{"compound": "BaPbTi₂O₆", "space_group": "Amm2", "system": "indium-on-lead substitution, 1 out of 4", "method": "TASK", "net magnetic moment of the simulation cell (spin only) [Bohr magnetons]": 1, "maximum site-projected spin moment [Bohr magnetons]": 0.447}
{"compound": "Zr₃TiNi₄Ge₄", "space_group": "P-43m", "method": "PBEsol", "B0 [GPa]": 153}
{"compound": "Ba₂ZnAl", "space_group": "R3m", "method": "r²SCAN+SOC", "average DOS within approximately ±0.2 eV of the Fermi level [states/eV per atom]": 1.035, "Fermi velocity averaged over the Fermi surface [10⁵ m/s]": 2.467}
{"compound": "RbLiAg₂Br₄", "space_group": "I222", "system": "neutral antisite silver on the rubidium sublattice, supercell size: 32 atoms, reference: pure elements", "method": "PET-OMat-S+D3(BJ) (machine-learned potential)", "defect formation enthalpy ΔHf [eV]": 3.90}
{"compound": "W2IrRh", "space_group": "I4/mmm", "method": "rMS-RPBEl", "average DOS within approximately ±0.2 eV of the Fermi level [states/eV per atom]": 0.431, "Fermi velocity averaged over the Fermi surface [10⁵ m/s]": 7.485}
{"compound": "NiNb2S6", "space_group": "C2/m", "method": "HISS", "remark": "doubtful", "calculated bandgap energy [eV]": 0.30}
{"compound": "Cs₂PbSn₂Te₄(010) slab", "space_group": "C2/m", "system": "6.6-Å-thick slab", "method": "r2SCAN", "calculated bandgap energy [eV]": 1.23}
{"compound": "TiCuAl(11-20) slab", "space_group": "P-6m2", "system": "8.4-Å-thick slab", "method": "vdW-DF-C09", "remark": "doubtful: it includes the strain energy of another functional's geometry", "surface formation energy [J m-2]": 2.31}
{"compound": "HfLi4Hg", "space_group": "C2/m", "method": "PBEsol", "average DOS within approximately ±0.4 eV of the Fermi level [states/eV per atom]": 0.587, "Voigt–Reuss–Hill shear modulus [GPa]": 13.11, "Young's modulus (Voigt–Reuss–Hill average) [GPa]": 34.67, "ω_max(Γ) of the simulation cell [cm^-1]": 392.9, "ν_VRH": 0.322, "polycrystalline longitudinal sound velocity [km s⁻¹]": 2.834}
{"compound": "La3Ru", "space_group": "Pnma", "system": "Co substituting for Ru, 1 in 8", "method": "r2SCAN", "a [Å]": 7.220, "unit-cell edge length b [Å]": 10.04, "lattice constant c [Å]": 6.845, "doped-site bond distance d_avg, averaged over the 6 nearest neighbours [Å]": 2.898, "ΔV_atom/V_atom [%]": -0.538}
{"compound": "Hf₃Zr₄N₇", "space_group": "R3", "system": "neutral zirconium vacancy defect (site 2 of 2), supercell size: 28 atoms, reference: pure elements", "method": "r2SCAN", "remark": "doubtful", "defect formation enthalpy ΔHf [eV]": 1.87}
{"compound": "trinickel aluminide(100) slab", "space_group": "Pmmn", "system": "6.1-Å-thick slab", "method": "PBEsol", "calculated bandgap energy [eV]": 0.00, "measured": "bulk Ni3Al (phase not stated): band gap = 0 eV (metallic, no gap)"}
{"compound": "CuIrS2", "space_group": "R-3m", "system": "(11-20) surface, 14.3 Å film", "method": "rev-vdW-DF2", "remark": "doubtful: it includes the strain energy of another functional's geometry", "surface formation energy [J m-2]": 1.20}
{"compound": "yttrium vanadate", "space_group": "Cmcm", "method": "HSE06", "calculated max. energy gap near EF [eV]": 4.988, "calculated highest occupied to lowest unoccupied eigenvalue gap [eV]": 4.988, "measured": "YVO4 (I41/amd): band gap = 3.5 eV (host of activated phosphor)"}
{"compound": "TiNb₂Mo₃(010) slab", "space_group": "Amm2", "system": "6.8-Å-thick slab", "method": "HSE06", "E_vac − EF [eV]": 4.74}
{"compound": "PoGa₂Se₄", "space_group": "I4/m", "method": "PBEsol", "elastic Debye temperature θD [K]": 202.3}